First-principles data

crystal & case & functional & remark & harmonic freq. (intensity-weighted avg.) [cm-1] \\
\hline
a-SiO₂ surface at a coverage of 4.1 OH/nm² & band of the bend of OH bonded to Si (mixed with the Si-O stretch of OH bonded to Si; 2 modes per cell) at the reacting site before the step O-H* + O-HfI3* → (O)2HfI2* + HI (earlier: HfI4 binds at O-H and loses I as HI), 1.5 nm² per periodic cell & GGA-PBEsol & such values missed their lab check in r2SCAN+rVV10; one small patch, and a learned potential made the glass & 911 \\